Simulation summary

Within r²SCAN, the (10-1) face of Br16 Ge5 Mn3 [Cm, no. 8] is found to have a specific surface energy of 0.08 J/m^2. Within r2SCAN+U, the (0001) surface of Mn4Ta2O9 [P-3c1] is found to have a specific surface energy of 0.88 J/m^2. Within r2SCAN+U+rVV10, the (101) surface of triclinic CuWO4 [P-1] is found to have a specific surface energy of 0.87 J/m^2. The (10-11) face of Fe8 Ga1 [R-3, no. 148] was studied in r²SCAN, where its specific surface energy equals 2.35 J/m^2.